Calculated properties

compound  space group  theory  remark  result
Ga2ZnCuSc4  R-3m  r²SCAN  -  electronic density of states near the Fermi level (within about 0.2 eV) 0.655 states/eV per atom
Ag2CaSe2  P-3m1  HSE06  doubtful: it includes the strain energy of another functional's geometry  formation energy -1.00 eV atom⁻¹